Calculated properties

P21/c ZrO2 with 6.25% of the cations replaced by Mn, charge-balanced by O vacancies at 3.12% site concentration (zero pressure, one Zr30Mn2O62 SQS) was studied in HSE (remark: not checked against measurements), where its shortest edge of the pseudocubic cell equals 5.157 Å, its middle edge of the pseudocubic cell equals 5.196 Å and its longest edge of the pseudocubic cell equals 5.319 Å.

Within ωB97M-V//ωB97X-D3(BJ), the gas-phase dissociative electron attachment e⁻ + ZrCp(NH2)2 → Zr(NH2)2 + Cp⁻ (remark: not checked against measurements; a ground state's spin is unsure; spin-contaminated) is found to have a thermochemical threshold energy at 0 K of 2.82 eV.

Within transition-state theory on PBE0-D3(BJ), the gas-phase reaction SiH2Me2 + H2O → SiH2Me(OH) + CH4 (remark: not checked against measurements; the barrier from the reactants' complex may be much higher) is found to have a log10 of the rate per molecule in s⁻¹ under 100 Pa of the co-reactant (200 °C) of -16.9, a log10 of the rate per molecule in s⁻¹ under 100 Pa of the co-reactant (300 °C) of -13.5 and a log10 of the rate per molecule in s⁻¹ under 100 Pa of the co-reactant (400 °C) of -11.1.

Within harmonic transition-state theory on rev-vdW-DF2, the reaction Al(CH2CHCH2)I2* → AlI2* + CH2CHCH2* on Al/Rh-terminated RhAl(110) (remark: this method missed its lab check on barriers) is found to have a log10 of the forward rate constant in s⁻¹ (200 °C) of 1.0, a log10 of the forward rate constant in s⁻¹ (300 °C) of 3.1, a log10 of the forward rate constant in s⁻¹ (400 °C) of 4.6 and a log10 of the reaction probability per collision from the gas (300 °C) of 0.0.